Simulation summary

1. gaseous Al(N(CH3)2)2Br, 10 Pa in 100 Pa of N2: unimolecular rate theory on PBE0-D3(BJ) (remark: the same calculation in ωB97M-V missed its lab check on main-group rates) log10 of the summed rate of all one-step unimolecular decomposition pathways in s⁻¹ at 100 °C -10.2, log10 of the summed rate of all one-step unimolecular decomposition pathways in s⁻¹ at 200 °C -5.2, log10 of the summed rate of all one-step unimolecular decomposition pathways in s⁻¹ at 300 °C -1.9, log10 of the summed rate of all one-step unimolecular decomposition pathways in s⁻¹ at 400 °C 0.4, temperature needed for one-step unimolecular decomposition at a total rate of 0.01 s⁻¹ 295 °C
2. gaseous Ni(dmap)2, 10 Pa in 100 Pa of N2, dmap: 1-dimethylamino-2-propoxide: unimolecular rate theory on ωB97M-V//PBE0-D3(BJ) (remark: this method missed its lab check on main-group rates; faster routes may be missing; the fastest channel needs a change of spin, so may be far slower; spin-contaminated; a ground state's spin is unsure) log10 of the summed rate of all one-step unimolecular decomposition pathways in s⁻¹ at 100 °C -9.7, log10 of the summed rate of all one-step unimolecular decomposition pathways in s⁻¹ at 200 °C -4.7, log10 of the summed rate of all one-step unimolecular decomposition pathways in s⁻¹ at 300 °C -1.4, log10 of the summed rate of all one-step unimolecular decomposition pathways in s⁻¹ at 400 °C 0.9, temperature needed for one-step unimolecular decomposition at a total rate of 0.01 s⁻¹ 280 °C
3. gaseous Al(CH3CH(CH2)CH3)2(acac), 10 Pa in 100 Pa of N2, acac: acetylacetonate: unimolecular rate theory on r2SCAN-D4//PBE0-D3(BJ) (remark: the same calculation in ωB97M-V missed its lab check on main-group rates) log10 of the summed rate of all one-step unimolecular decomposition pathways in s⁻¹ at 100 °C -12.7, log10 of the summed rate of all one-step unimolecular decomposition pathways in s⁻¹ at 200 °C -7.2, log10 of the summed rate of all one-step unimolecular decomposition pathways in s⁻¹ at 300 °C -3.5, log10 of the summed rate of all one-step unimolecular decomposition pathways in s⁻¹ at 400 °C -0.7, temperature needed for one-step unimolecular decomposition at a total rate of 0.01 s⁻¹ 350 °C
4. gaseous AlH2I, 10 Pa partial pressure, N$_{2}$ buffer gas at 100 Pa: unimolecular rate theory on ωB97M-V//PBE0-D3(BJ) (remark: this method missed its lab check on main-group rates) log10 of the summed rate of all one-step unimolecular decomposition pathways in s⁻¹ at 100 °C -24.7, log10 of the summed rate of all one-step unimolecular decomposition pathways in s⁻¹ at 200 °C -17.2, log10 of the summed rate of all one-step unimolecular decomposition pathways in s⁻¹ at 300 °C -12.3, log10 of the summed rate of all one-step unimolecular decomposition pathways in s⁻¹ at 400 °C -8.9, temperature needed for one-step unimolecular decomposition at a total rate of 0.01 s⁻¹ 780 °C
5. gaseous BH2F, 10 Pa partial pressure, N$_{2}$ buffer gas at 100 Pa: unimolecular rate theory on ωB97M-V//PBE0-D3(BJ) (remark: this method missed its lab check on main-group rates) log10 of the summed rate of all one-step unimolecular decomposition pathways in s⁻¹ at 100 °C -44.2, log10 of the summed rate of all one-step unimolecular decomposition pathways in s⁻¹ at 200 °C -32.5, log10 of the summed rate of all one-step unimolecular decomposition pathways in s⁻¹ at 300 °C -24.9, log10 of the summed rate of all one-step unimolecular decomposition pathways in s⁻¹ at 400 °C -19.5
6. gaseous AlH2(CH2CHCH2), 10 Pa partial pressure, N$_{2}$ buffer gas at 100 Pa: unimolecular rate theory on PBE0-D3(BJ) (remark: the same calculation in ωB97M-V missed its lab check on main-group rates) log10 of the summed rate of all one-step unimolecular decomposition pathways in s⁻¹ at 100 °C -4.0, log10 of the summed rate of all one-step unimolecular decomposition pathways in s⁻¹ at 200 °C -0.3, log10 of the summed rate of all one-step unimolecular decomposition pathways in s⁻¹ at 300 °C 2.0, log10 of the summed rate of all one-step unimolecular decomposition pathways in s⁻¹ at 400 °C 3.5, temperature needed for one-step unimolecular decomposition at a total rate of 0.01 s⁻¹ 145 °C
7. gaseous Zn(C2H5)Br, 10 Pa partial pressure, N$_{2}$ buffer gas at 100 Pa: unimolecular rate theory on CCSD(T)//PBE0-D3(BJ) (remark: the same calculation in ωB97M-V missed its lab check on main-group rates) log10 of the summed rate of all one-step unimolecular decomposition pathways in s⁻¹ at 100 °C -17.3, log10 of the summed rate of all one-step unimolecular decomposition pathways in s⁻¹ at 200 °C -10.8, log10 of the summed rate of all one-step unimolecular decomposition pathways in s⁻¹ at 300 °C -6.7, log10 of the summed rate of all one-step unimolecular decomposition pathways in s⁻¹ at 400 °C -3.7, temperature needed for one-step unimolecular decomposition at a total rate of 0.01 s⁻¹ 475 °C
8. gaseous AlHI2, 10 Pa partial pressure, N$_{2}$ buffer gas at 100 Pa: unimolecular rate theory on r2SCAN-D4//PBE0-D3(BJ) (remark: the same calculation in ωB97M-V missed its lab check on main-group rates) log10 of the summed rate of all one-step unimolecular decomposition pathways in s⁻¹ at 100 °C -19.0, log10 of the summed rate of all one-step unimolecular decomposition pathways in s⁻¹ at 200 °C -12.6, log10 of the summed rate of all one-step unimolecular decomposition pathways in s⁻¹ at 300 °C -8.5, log10 of the summed rate of all one-step unimolecular decomposition pathways in s⁻¹ at 400 °C -5.7, temperature needed for one-step unimolecular decomposition at a total rate of 0.01 s⁻¹ 605 °C
9. gaseous SiI3OCH(CH3)2, 10 Pa partial pressure, N$_{2}$ buffer gas at 100 Pa: unimolecular rate theory on CCSD(T)//PBE0-D3(BJ) (remark: the same calculation in ωB97M-V missed its lab check on main-group rates) log10 of the summed rate of all one-step unimolecular decomposition pathways in s⁻¹ at 100 °C -17.8, log10 of the summed rate of all one-step unimolecular decomposition pathways in s⁻¹ at 200 °C -11.0, log10 of the summed rate of all one-step unimolecular decomposition pathways in s⁻¹ at 300 °C -6.6, log10 of the summed rate of all one-step unimolecular decomposition pathways in s⁻¹ at 400 °C -3.5, temperature needed for one-step unimolecular decomposition at a total rate of 0.01 s⁻¹ 460 °C
10. gaseous Zr(CH3)2Cp2, 10 Pa partial pressure, N$_{2}$ buffer gas at 100 Pa: unimolecular rate theory on r2SCAN-D4//PBE0-D3(BJ) (remark: the same calculation in ωB97M-V missed its lab check on main-group rates; faster routes may be missing) log10 of the summed rate of all one-step unimolecular decomposition pathways in s⁻¹ at 100 °C -8.9, log10 of the summed rate of all one-step unimolecular decomposition pathways in s⁻¹ at 200 °C -4.4, log10 of the summed rate of all one-step unimolecular decomposition pathways in s⁻¹ at 300 °C -1.5, log10 of the summed rate of all one-step unimolecular decomposition pathways in s⁻¹ at 400 °C 0.7, temperature needed for one-step unimolecular decomposition at a total rate of 0.01 s⁻¹ 280 °C
11. gaseous SiH3N(CH3)2, 10 Pa partial pressure, N$_{2}$ buffer gas at 100 Pa: unimolecular rate theory on r2SCAN-D4//PBE0-D3(BJ) (remark: the same calculation in ωB97M-V missed its lab check on main-group rates) log10 of the summed rate of all one-step unimolecular decomposition pathways in s⁻¹ at 100 °C -20.0, log10 of the summed rate of all one-step unimolecular decomposition pathways in s⁻¹ at 200 °C -12.9, log10 of the summed rate of all one-step unimolecular decomposition pathways in s⁻¹ at 300 °C -8.3, log10 of the summed rate of all one-step unimolecular decomposition pathways in s⁻¹ at 400 °C -4.8, temperature needed for one-step unimolecular decomposition at a total rate of 0.01 s⁻¹ 500 °C
12. gaseous Al(C2H5)Br2, 10 Pa partial pressure, N$_{2}$ buffer gas at 100 Pa: unimolecular rate theory on ωB97M(2)//PBE0-D3(BJ) (remark: the same calculation in ωB97M-V missed its lab check on main-group rates) log10 of the summed rate of all one-step unimolecular decomposition pathways in s⁻¹ at 100 °C -10.0, log10 of the summed rate of all one-step unimolecular decomposition pathways in s⁻¹ at 200 °C -5.2, log10 of the summed rate of all one-step unimolecular decomposition pathways in s⁻¹ at 300 °C -2.1, log10 of the summed rate of all one-step unimolecular decomposition pathways in s⁻¹ at 400 °C 0.2, temperature needed for one-step unimolecular decomposition at a total rate of 0.01 s⁻¹ 305 °C
13. gaseous CH3N(CH3)CHO, 10 Pa partial pressure, N$_{2}$ buffer gas at 100 Pa: unimolecular rate theory on ωB97M-V//PBE0-D3(BJ) (remark: this method missed its lab check on main-group rates; faster routes may be missing) log10 of the summed rate of all one-step unimolecular decomposition pathways in s⁻¹ at 100 °C -33.5, log10 of the summed rate of all one-step unimolecular decomposition pathways in s⁻¹ at 200 °C -23.4, log10 of the summed rate of all one-step unimolecular decomposition pathways in s⁻¹ at 300 °C -16.8, log10 of the summed rate of all one-step unimolecular decomposition pathways in s⁻¹ at 400 °C -12.2, temperature needed for one-step unimolecular decomposition at a total rate of 0.01 s⁻¹ 775 °C
14. gaseous HCHO, 10 Pa partial pressure, N$_{2}$ buffer gas at 100 Pa: unimolecular rate theory on CCSD(T)//PBE0-D3(BJ) (remark: the same calculation in ωB97M-V missed its lab check on main-group rates) log10 of the summed rate of all one-step unimolecular decomposition pathways in s⁻¹ at 100 °C -37.3, log10 of the summed rate of all one-step unimolecular decomposition pathways in s⁻¹ at 200 °C -27.1, log10 of the summed rate of all one-step unimolecular decomposition pathways in s⁻¹ at 300 °C -20.5, log10 of the summed rate of all one-step unimolecular decomposition pathways in s⁻¹ at 400 °C -15.9
15. gaseous BHCl2, 10 Pa partial pressure, N$_{2}$ buffer gas at 100 Pa: unimolecular rate theory on ωB97M(2)//PBE0-D3(BJ) (remark: the same calculation in ωB97M-V missed its lab check on main-group rates) log10 of the summed rate of all one-step unimolecular decomposition pathways in s⁻¹ at 100 °C -39.2, log10 of the summed rate of all one-step unimolecular decomposition pathways in s⁻¹ at 200 °C -28.5, log10 of the summed rate of all one-step unimolecular decomposition pathways in s⁻¹ at 300 °C -21.5, log10 of the summed rate of all one-step unimolecular decomposition pathways in s⁻¹ at 400 °C -16.6
16. gaseous Al(CH3CH(CH3)O)Cl2, 10 Pa in 100 Pa of N2: unimolecular rate theory on PBE0-D3(BJ) (remark: the same calculation in ωB97M-V missed its lab check on main-group rates) log10 of the summed rate of all one-step unimolecular decomposition pathways in s⁻¹ at 100 °C -5.5, log10 of the summed rate of all one-step unimolecular decomposition pathways in s⁻¹ at 200 °C -0.6, log10 of the summed rate of all one-step unimolecular decomposition pathways in s⁻¹ at 300 °C 2.1, log10 of the summed rate of all one-step unimolecular decomposition pathways in s⁻¹ at 400 °C 3.8, temperature needed for one-step unimolecular decomposition at a total rate of 0.01 s⁻¹ 165 °C
17. gaseous AlH2Cl, 10 Pa partial pressure, N$_{2}$ buffer gas at 100 Pa: unimolecular rate theory on CCSD(T)//PBE0-D3(BJ) (remark: the same calculation in ωB97M-V missed its lab check on main-group rates) log10 of the summed rate of all one-step unimolecular decomposition pathways in s⁻¹ at 100 °C -30.4, log10 of the summed rate of all one-step unimolecular decomposition pathways in s⁻¹ at 200 °C -21.5, log10 of the summed rate of all one-step unimolecular decomposition pathways in s⁻¹ at 300 °C -15.8, log10 of the summed rate of all one-step unimolecular decomposition pathways in s⁻¹ at 400 °C -11.8
18. gaseous IrO2, 10 Pa partial pressure, N$_{2}$ buffer gas at 100 Pa: unimolecular rate theory on ωB97M-V//PBE0-D3(BJ) (remark: this method missed its lab check on main-group rates; spin-contaminated) log10 of the summed rate of all one-step unimolecular decomposition pathways in s⁻¹ at 100 °C -51.7, log10 of the summed rate of all one-step unimolecular decomposition pathways in s⁻¹ at 200 °C -38.8, log10 of the summed rate of all one-step unimolecular decomposition pathways in s⁻¹ at 300 °C -30.4, log10 of the summed rate of all one-step unimolecular decomposition pathways in s⁻¹ at 400 °C -24.5
19. gaseous Al(CH3CH(CH2)CH3)F2, 10 Pa partial pressure, N$_{2}$ buffer gas at 100 Pa: unimolecular rate theory on PBE0-D3(BJ) (remark: the same calculation in ωB97M-V missed its lab check on main-group rates; faster routes may be missing) log10 of the summed rate of all one-step unimolecular decomposition pathways in s⁻¹ at 100 °C -8.1, log10 of the summed rate of all one-step unimolecular decomposition pathways in s⁻¹ at 200 °C -3.6, log10 of the summed rate of all one-step unimolecular decomposition pathways in s⁻¹ at 300 °C -0.6, log10 of the summed rate of all one-step unimolecular decomposition pathways in s⁻¹ at 400 °C 1.6, temperature needed for one-step unimolecular decomposition at a total rate of 0.01 s⁻¹ 250 °C
20. gaseous OCHNCO, 10 Pa in 100 Pa of N2: unimolecular rate theory on ωB97M(2)//PBE0-D3(BJ) (remark: the same calculation in ωB97M-V missed its lab check on main-group rates; faster routes may be missing) log10 of the summed rate of all one-step unimolecular decomposition pathways in s⁻¹ at 100 °C -18.1, log10 of the summed rate of all one-step unimolecular decomposition pathways in s⁻¹ at 200 °C -11.4, log10 of the summed rate of all one-step unimolecular decomposition pathways in s⁻¹ at 300 °C -7.0, log10 of the summed rate of all one-step unimolecular decomposition pathways in s⁻¹ at 400 °C -4.1, temperature needed for one-step unimolecular decomposition at a total rate of 0.01 s⁻¹ 500 °C
21. gaseous AlHF2, 10 Pa in 100 Pa of N2: unimolecular rate theory on CCSD(T)//PBE0-D3(BJ) (remark: the same calculation in ωB97M-V missed its lab check on main-group rates) log10 of the summed rate of all one-step unimolecular decomposition pathways in s⁻¹ at 100 °C -32.1, log10 of the summed rate of all one-step unimolecular decomposition pathways in s⁻¹ at 200 °C -22.8, log10 of the summed rate of all one-step unimolecular decomposition pathways in s⁻¹ at 300 °C -16.8, log10 of the summed rate of all one-step unimolecular decomposition pathways in s⁻¹ at 400 °C -12.7
22. gaseous AlH2(N(CH3)2), 10 Pa partial pressure, N$_{2}$ buffer gas at 100 Pa: unimolecular rate theory on r2SCAN-D4//PBE0-D3(BJ) (remark: the same calculation in ωB97M-V missed its lab check on main-group rates) log10 of the summed rate of all one-step unimolecular decomposition pathways in s⁻¹ at 100 °C -9.8, log10 of the summed rate of all one-step unimolecular decomposition pathways in s⁻¹ at 200 °C -4.1, log10 of the summed rate of all one-step unimolecular decomposition pathways in s⁻¹ at 300 °C -0.7, log10 of the summed rate of all one-step unimolecular decomposition pathways in s⁻¹ at 400 °C 1.5, temperature needed for one-step unimolecular decomposition at a total rate of 0.01 s⁻¹ 255 °C
23. gaseous HiPr-amd, 10 Pa in 100 Pa of N2, HiPr-amd: N,N'-diisopropylacetamidine: unimolecular rate theory on r2SCAN-D4//PBE0-D3(BJ) (remark: the same calculation in ωB97M-V missed its lab check on main-group rates; faster routes may be missing) log10 of the summed rate of all one-step unimolecular decomposition pathways in s⁻¹ at 100 °C -15.0, log10 of the summed rate of all one-step unimolecular decomposition pathways in s⁻¹ at 200 °C -9.1, log10 of the summed rate of all one-step unimolecular decomposition pathways in s⁻¹ at 300 °C -4.8, log10 of the summed rate of all one-step unimolecular decomposition pathways in s⁻¹ at 400 °C -1.3, temperature needed for one-step unimolecular decomposition at a total rate of 0.01 s⁻¹ 375 °C
24. gaseous Zn(C2H5)Cl, 10 Pa partial pressure, N$_{2}$ buffer gas at 100 Pa: unimolecular rate theory on r2SCAN-D4//PBE0-D3(BJ) (remark: the same calculation in ωB97M-V missed its lab check on main-group rates) log10 of the summed rate of all one-step unimolecular decomposition pathways in s⁻¹ at 100 °C -16.1, log10 of the summed rate of all one-step unimolecular decomposition pathways in s⁻¹ at 200 °C -10.0, log10 of the summed rate of all one-step unimolecular decomposition pathways in s⁻¹ at 300 °C -5.9, log10 of the summed rate of all one-step unimolecular decomposition pathways in s⁻¹ at 400 °C -3.0, temperature needed for one-step unimolecular decomposition at a total rate of 0.01 s⁻¹ 440 °C
25. gaseous Al(CH3CH(CH3)O)(N(CH3)2)2, 10 Pa partial pressure, N$_{2}$ buffer gas at 100 Pa: unimolecular rate theory on CCSD(T)//PBE0-D3(BJ) (remark: the same calculation in ωB97M-V missed its lab check on main-group rates) log10 of the summed rate of all one-step unimolecular decomposition pathways in s⁻¹ at 100 °C -9.6, log10 of the summed rate of all one-step unimolecular decomposition pathways in s⁻¹ at 200 °C -4.8, log10 of the summed rate of all one-step unimolecular decomposition pathways in s⁻¹ at 300 °C -1.5, log10 of the summed rate of all one-step unimolecular decomposition pathways in s⁻¹ at 400 °C 0.7, temperature needed for one-step unimolecular decomposition at a total rate of 0.01 s⁻¹ 285 °C
26. gaseous Si2Cl6, 10 Pa partial pressure, N$_{2}$ buffer gas at 100 Pa: unimolecular rate theory on ωB97M(2)//PBE0-D3(BJ) (remark: the same calculation in ωB97M-V missed its lab check on main-group rates) log10 of the summed rate of all one-step unimolecular decomposition pathways in s⁻¹ at 100 °C -14.2, log10 of the summed rate of all one-step unimolecular decomposition pathways in s⁻¹ at 200 °C -8.3, log10 of the summed rate of all one-step unimolecular decomposition pathways in s⁻¹ at 300 °C -4.4, log10 of the summed rate of all one-step unimolecular decomposition pathways in s⁻¹ at 400 °C -1.7, temperature needed for one-step unimolecular decomposition at a total rate of 0.01 s⁻¹ 390 °C
27. gaseous Al(N(CH3)2)I2, 10 Pa partial pressure, N$_{2}$ buffer gas at 100 Pa: unimolecular rate theory on PBE0-D3(BJ) (remark: the same calculation in ωB97M-V missed its lab check on main-group rates) log10 of the summed rate of all one-step unimolecular decomposition pathways in s⁻¹ at 100 °C -9.1, log10 of the summed rate of all one-step unimolecular decomposition pathways in s⁻¹ at 200 °C -4.3, log10 of the summed rate of all one-step unimolecular decomposition pathways in s⁻¹ at 300 °C -1.2, log10 of the summed rate of all one-step unimolecular decomposition pathways in s⁻¹ at 400 °C 1.0, temperature needed for one-step unimolecular decomposition at a total rate of 0.01 s⁻¹ 270 °C
28. gaseous HCOOH, 10 Pa in 100 Pa of N2: unimolecular rate theory on CCSD(T)//PBE0-D3(BJ) (remark: the same calculation in ωB97M-V missed its lab check on main-group rates) log10 of the summed rate of all one-step unimolecular decomposition pathways in s⁻¹ at 100 °C -26.6, log10 of the summed rate of all one-step unimolecular decomposition pathways in s⁻¹ at 200 °C -18.4, log10 of the summed rate of all one-step unimolecular decomposition pathways in s⁻¹ at 300 °C -13.1, log10 of the summed rate of all one-step unimolecular decomposition pathways in s⁻¹ at 400 °C -9.3, temperature needed for one-step unimolecular decomposition at a total rate of 0.01 s⁻¹ 770 °C
29. gaseous Al(CH3CH2CH2CH2)(CH3)2, 10 Pa partial pressure, N$_{2}$ buffer gas at 100 Pa: unimolecular rate theory on ωB97M-V//PBE0-D3(BJ) (remark: this method missed its lab check on main-group rates) log10 of the summed rate of all one-step unimolecular decomposition pathways in s⁻¹ at 100 °C -4.3, log10 of the summed rate of all one-step unimolecular decomposition pathways in s⁻¹ at 200 °C -0.6, log10 of the summed rate of all one-step unimolecular decomposition pathways in s⁻¹ at 300 °C 1.9, log10 of the summed rate of all one-step unimolecular decomposition pathways in s⁻¹ at 400 °C 3.6, temperature needed for one-step unimolecular decomposition at a total rate of 0.01 s⁻¹ 155 °C
30. gaseous Al(CH3CH(CH2)CH3)2(EtCp), 10 Pa partial pressure, N$_{2}$ buffer gas at 100 Pa: unimolecular rate theory on CCSD(T)//PBE0-D3(BJ) (remark: the same calculation in ωB97M-V missed its lab check on main-group rates) log10 of the summed rate of all one-step unimolecular decomposition pathways in s⁻¹ at 100 °C -7.1, log10 of the summed rate of all one-step unimolecular decomposition pathways in s⁻¹ at 200 °C -2.8, log10 of the summed rate of all one-step unimolecular decomposition pathways in s⁻¹ at 300 °C 0.0, log10 of the summed rate of all one-step unimolecular decomposition pathways in s⁻¹ at 400 °C 2.1, temperature needed for one-step unimolecular decomposition at a total rate of 0.01 s⁻¹ 225 °C
31. gaseous SiCl3CH3, 10 Pa partial pressure, N$_{2}$ buffer gas at 100 Pa: unimolecular rate theory on PBE0-D3(BJ) (remark: the same calculation in ωB97M-V missed its lab check on main-group rates) log10 of the summed rate of all one-step unimolecular decomposition pathways in s⁻¹ at 100 °C -32.8, log10 of the summed rate of all one-step unimolecular decomposition pathways in s⁻¹ at 200 °C -22.8, log10 of the summed rate of all one-step unimolecular decomposition pathways in s⁻¹ at 300 °C -15.9, log10 of the summed rate of all one-step unimolecular decomposition pathways in s⁻¹ at 400 °C -10.9, temperature needed for one-step unimolecular decomposition at a total rate of 0.01 s⁻¹ 730 °C
32. gaseous Zn(C2H5)I, 10 Pa partial pressure, N$_{2}$ buffer gas at 100 Pa: unimolecular rate theory on ωB97M(2)//PBE0-D3(BJ) (remark: the same calculation in ωB97M-V missed its lab check on main-group rates) log10 of the summed rate of all one-step unimolecular decomposition pathways in s⁻¹ at 100 °C -16.7, log10 of the summed rate of all one-step unimolecular decomposition pathways in s⁻¹ at 200 °C -10.4, log10 of the summed rate of all one-step unimolecular decomposition pathways in s⁻¹ at 300 °C -6.3, log10 of the summed rate of all one-step unimolecular decomposition pathways in s⁻¹ at 400 °C -3.4, temperature needed for one-step unimolecular decomposition at a total rate of 0.01 s⁻¹ 460 °C